Simulation summary

Calculations on the aqueous cleavage of the Si-N bond of Si(NH2)3-NH2 (a cluster model of silicon nitride) by water (helped by acetic acid) (3 further explicit waters, etchant at 1 mol/L, an alternative to the lowest path found, associative path) with ωB97M-V/SMD//B3LYP-D4 (remark: this method missed its lab check; ωB97M-V's Si-N barriers are far below those from measured etch rates) yield a Gibbs free energy barrier at 25 °C (largest rise from the reactants or any preceding minimum) of 37.3 kJ mol⁻¹.
With PBE0-D3(BJ)/SMD//B3LYP-D4, we obtain for the aqueous Zr(OH)2F-OZr(OH)3 + HF2⁻ reaction (Zr–O cleavage, ZrO2 cluster model) (3 further explicit waters, etchant at 1 mol/L, a path on which the metal first binds the new group) (remark: this method missed its lab check; the metal has fewer neighbors than in many solids, so may react far more easily than its film; the metal may hold too few waters; ωB97M-V's barriers on metals are below measured ones; forms with a further bridge, which can be much lower, were left out) a Gibbs free energy barrier at 25 °C (largest rise from the reactants or any preceding minimum) of 51.3 kJ mol⁻¹ and a log10(k_Eyring/s⁻¹) per bond at 25 °C with 1 mol/L etchant of 3.8.
Calculations on the aqueous-phase hydrolysis of the Ga-As linkage by H3O⁺ in the Ga(OH)2(H2O)-AsH2 cluster representing GaAs (1 further explicit water, etchant at 1 mol/L, hydrolysis) with ωB97M-V/SMD//B3LYP-D4 (remark: this method missed its lab check; the metal has fewer neighbors than in many solids, so may react far more easily than its film; the metal may hold too few waters; with so few waters the separated reactants lie too high, so the etchant seems too reactive; ωB97M-V's barriers on metals are below measured ones) yield a Gibbs free energy barrier at 25 °C (largest rise from the reactants or any preceding minimum) of 73.1 kJ mol⁻¹ and a log10(k_Eyring/s⁻¹) per bond at 25 °C with 1 mol/L etchant of 0.0.
Calculations on H3O⁺-assisted hydrolytic B–F bond scission in aqueous [BF3–F]⁻ (3 further explicit waters, etchant at 1 mol/L, direct path with no adduct) with ωB97M-V/C-PCM//B3LYP-D4 (remark: this method missed its lab check) yield a Gibbs free energy barrier at 25 °C (largest rise from the reactants or any preceding minimum) of 107.2 kJ mol⁻¹ and a log10(k_Eyring/s⁻¹) per bond at 25 °C with 1 mol/L etchant of -6.0.
Calculations on the cleavage of the Si–N bond of the silicon nitride cluster model Si(NH2)2(OH)-N(SiH3)2 by HF in aqueous solution (3 further explicit waters, etchant at 1 mol/L, an alternative to the lowest path found, associative path) with ωB97M-V/SMD//B3LYP-D4 (remark: this method missed its lab check; ωB97M-V's Si-N barriers are far below those from measured etch rates) yield a Gibbs free energy barrier at 25 °C (largest rise from the reactants or any preceding minimum) of 86.3 kJ mol⁻¹.
With ωB97M-V/C-PCM//B3LYP-D4, we obtain for the aqueous cleavage of the Si-O bond of Si(OH)-O at a corner of the cage Si4O6, whose other corners bear H (a cluster model of SiO2) by water (3 further explicit waters, in pure water, an alternative to the lowest path found, associative path) (remark: this method missed its lab check) a Gibbs free energy barrier at 25 °C (largest rise from the reactants or any preceding minimum) of 83.6 kJ mol⁻¹.
Calculations on the H3PO4-aided aqueous reaction of water with the SiGe model cluster SiH2(GeH3)-GeH3 that breaks the Si–Ge bond (3 further explicit waters, etchant at 1 mol/L, an alternative to the lowest path found, direct path with no adduct) with ωB97M-V/C-PCM//B3LYP-D4 (remark: this method missed its lab check; ωB97M-V's barriers for Ge and SiGe are far above those from measured etch rates) yield a Gibbs free energy barrier at 25 °C (largest rise from the reactants or any preceding minimum) of 156.2 kJ mol⁻¹.
Calculations on Si–Sn hydrolysis (cluster: SiH2(OH)-SnH3, model for: SiGeSn, reagent and solvent: water) (3 further explicit waters, in pure water, direct path with no adduct) with LC-ωPBE-D3(BJ)/SMD//B3LYP-D4 (remark: this method missed its lab check) yield a Gibbs free energy barrier at 25 °C (largest rise from the reactants or any preceding minimum) of 74.9 kJ mol⁻¹ and a lg(k/s⁻¹) per bond from Eyring theory in pure H2O at 25 °C of -0.3.
With PBE0-D3(BJ)/SMD//B3LYP-D4, we obtain for H3O⁺-assisted Si–O cleavage by aqueous HF in SiF3-OGe(OH)3 (a cluster model of oxidized SiGe) (3 further explicit waters, etchant at 1 mol/L, its parts already together, associative path) (remark: this method missed its lab check) a Gibbs free energy barrier at 25 °C (largest rise from the reactants or any preceding minimum) of 39.8 kJ mol⁻¹ and a common logarithm of the transition-state theory (TST) rate per bond per second with 1 molar pre-associated etchant at 25 °C of 5.8.
With r2SCAN-D4/SMD//B3LYP-D4, we obtain for cleavage of the Si–C bond in SiF3-CH3, a molecular model of low-k organosilicate glass, by the OH⁻ ion in water (3 further explicit waters, etchant at 1 mol/L, associative path) (remark: this method missed its lab check) a Gibbs free energy barrier at 25 °C (largest rise from the reactants or any preceding minimum) of 125.2 kJ mol⁻¹ and a log10(k_Eyring/s⁻¹) per bond at 25 °C with 1 mol/L etchant of -9.1.
Calculations on the aqueous cleavage of the Si-O bond of Si(OSi(OH)3)(OH)2-OSi(OH)3 (a cluster model of SiO2) by water (3 further explicit waters, in pure water, an alternative to the lowest path found, associative path) with r2SCAN-D4/SMD//B3LYP-D4 (remark: this method missed its lab check) yield a Gibbs free energy barrier at 25 °C (largest rise from the reactants or any preceding minimum) of 79.5 kJ mol⁻¹.
Calculations on the aqueous-phase hydrolysis of the Ga-Sb linkage by H3O⁺ in the GaCl2(H2O)-SbH2 cluster representing GaSb (3 further explicit waters, etchant at 1 mol/L, hydrolysis) with r2SCAN-D4/SMD//B3LYP-D4 (remark: this method missed its lab check; the metal has fewer neighbors than in many solids, so may react far more easily than its film; the metal may hold too few waters; ωB97M-V's barriers on metals are below measured ones) yield a Gibbs free energy barrier at 25 °C (largest rise from the reactants or any preceding minimum) of 78.1 kJ mol⁻¹ and a log10(k_Eyring/s⁻¹) per bond at 25 °C with 1 mol/L etchant of -0.9.